At the HSE06 on r2SCAN geometries level, a Ga atom (bonded to 5 O; 3.80 Å from the defect) at an O vacancy holding one H (charge +1; as H on metal; the missing O was bonded to 3 Ga; nearest metals Ga at 1.8 Å, Ga at 1.9 Å, Ga at 2.2 Å, Ga at 3.6 Å and Ga at 3.8 Å) in In-Ga-O in the amorphous phase (In:Ga at. ratio 1:5) (remark: such values missed their lab check; a learned potential made the glass) shows a ⁷¹Ga NMR quadrupolar coupling parameter C_Q of -18.9 MHz.